First-principles data

mBEEF gives Cs8AsPI2 (C2/m) (remark: doubtful: it includes the strain energy of another functional's geometry) a mixing enthalpy with respect to R-3m Cs4AsI and R-3m Cs4PI of 0.177 meV per atom.

rVV10 gives 2H-tin disulfide (+1.6% (10-10) biaxial strain) a lowest zone-centre optic mode frequency (negative when imaginary) of 172.2 cm-1.

HSE06 gives TaP (Cmcm) a density of electronic states g(E) within roughly 0.2 eV on either side of the Fermi level of 0.332 states/eV per atom and a ⟨vF⟩ of 5.499 10⁵ m/s.

r²SCAN gives Ta3W5 (Pmm2) a density of electronic states g(E) within roughly 0.2 eV on either side of the Fermi level of 0.763 states/eV per atom.